Calculated properties

When Mo4Co2C [Fd-3m] is calculated with DFT-PBEsol, the bulk modulus is 298 GPa. When a (311)-oriented surface of Ni2SiO4 spinel is calculated with r2SCAN+U, the surface energy is 1.96 J/m2. We ran r2SCAN+U+rVV10 on LiV3O6 [P1] and found that its bulk modulus is 165 GPa. We ran DFT-r2SCAN on ZrSn2O6 [P-31m] and found that its net magnetic moment is 0.00 μB/atom.